{"compound": "CH3N(C)CHCNC* → CH3N(C)CHC* + CN* on Co(0001)", "method": "RPBE//rev-vdW-DF2", "activation barrier from the adsorbed reactant [eV]": 0.60}
{"compound": "α-cristobalite SiO2(101) surface with 4.9 single silanol groups/nm²", "system": "reaction O-AlMe(OiPr)* + NH3 → O-AlMe(NH2)* + iPrOH (co-reactant's ligand exchange; following O-H* + AlMe2(OiPr) → O-AlMe(OiPr)* + CH4; the grafted Al is bonded to one O and one OH of the surface), computational cell spanning 1.63 nm^2", "method": "r2SCAN+rVV10", "Al-N distance at the transition state (a bond that the reaction forms) [Å]": 1.91, "H-O distance at the transition state (a bond that the reaction forms, shorter of two) [Å]": 1.02, "H-O distance at the transition state (a bond that the reaction forms, longer of two) [Å]": 1.14, "N-H distance at the transition state (a bond that the reaction breaks) [Å]": 1.40, "O-H distance at the transition state (a bond that the reaction breaks) [Å]": 1.51, "Al-O distance at the transition state (a bond that the reaction breaks) [Å]": 1.85}
{"compound": "tin(IV) sulfide", "space_group": "P-3m1", "system": "1T, shear along [2-1-10] on (0001), with the other stress components fully relaxed", "method": "r2SCAN+rVV10", "remark": "the indices depend on the axes' setting, which may be turned 180° about c from the usual one", "strain normal to the plane (at 1.4% shear strain) [%]": 0.0, "strain normal to the plane (at 3.5% shear strain) [%]": 0.3, "strain normal to the plane (at 5.2% shear strain) [%]": 0.6, "strain normal to the plane (at 6.1% shear strain) [%]": 0.8, "strain normal to the plane (at 7% shear strain) [%]": 1.0, "strain normal to the plane (at 7.8% shear strain) [%]": 1.2}
{"compound": "pristine monoclinic HfO2(001)", "system": "S atom (bonded to 2 H, and to Hf of the surface; donating an H bond to O) of intact adsorbed H2S, adsorption density 0.95 nm⁻²", "method": "r2SCAN ΔSCF on r2SCAN+rVV10 geometries", "remark": "its lab check passed, but had no case like this; the surface is metastable, as it has a lower form; at best metastable, as a reacted form is lower", "core-level S 2p3/2 binding energy (from the vacuum level of the adsorbate-free surface, calibrated to one measured line) [eV]": 169.49}
{"compound": "amorphous In-Ga-Zn oxide (In:Ga:Zn = 2:1:1)", "system": "O atom (bonded to 3 In and 1 Zn; 3.87 Å from the defect) at an O vacancy with one H 2.2 Å away (charge -1; as H on metal; the missing O was bonded to 1 In and 2 Ga; the metals nearest to the vacant site are Ga at 1.0 Å, Ga at 1.8 Å, In at 2.7 Å, In at 3.0 Å and Zn at 3.4 Å)", "method": "r2SCAN meta-GGA", "remark": "not checked against measurements; a learned potential made the glass; metals trap two of the electrons, and in HSE06 such forms are almost never as stable as charge +1; without the cell's charged background, about 0.2 eV higher per unit of positive charge; with the core hole its sign may differ", "initial-state O 1s binding-energy shift (relative to its element's mean in the defect-free film) [eV]": 0.31, "initial-state O 1s binding-energy shift (relative to the same atom without the defect) [eV]": 0.32}
{"compound": "titanium", "space_group": "P63/mmc", "system": "isolated 0.51 nm thick (10-10) slab, 4-atomic-layer slab, Ti-terminated on both sides with an unrelaxed first interlayer spacing of 0.85 Å", "method": "r2SCAN meta-GGA", "remark": "magnetic here, unlike the bulk, perhaps spuriously", "relaxed interlayer spacing (layers 1 and 2 from the top) [Å]": 0.948, "relaxed interlayer spacing (layers 2 and 3 from the top) [Å]": 1.387, "relaxed interlayer spacing (layers 3 and 4 from the top) [Å]": 0.948}
{"compound": "short-circuited TiN(111)/Pca2_1-Hf0.5Zr0.5O2(001)/TiN(111) heterostructure with each electrode terminated by its Ti plane", "system": "8 cation planes thick, ordered alloy, rock-salt TiN strained to fit the film, abrupt single-domain model, polarization counted from cubic fluorite, with 1/2 O removed and 1/2 F added for each outermost cation at its top interface, polarized away from the top interface", "method": "r2SCAN+rVV10", "remark": "not checked against measurements; the film became distorted at an interface", "out-of-plane zero-field polarization of the structure in the film's middle (counted from cubic fluorite) [μC/cm²]": 49.4, "electric displacement field in the film's middle [μC/cm²]": 48.0, "out-of-plane strain in the film's middle (relative to the bulk at the same in-plane lattice) [%]": 0.2, "mean out-of-plane polar cation-anion offset in the bulk [Å]": 0.29}
{"compound": "gas-phase dissociation LaCl3(thf)⁺ → LaCl2(thf)⁺ + Cl", "system": "thf: tetrahydrofuran", "method": "ωB97M-V//ωB97X-D3(BJ)", "remark": "not checked against measurements", "dissociation energy at 0 K [eV]": 1.03}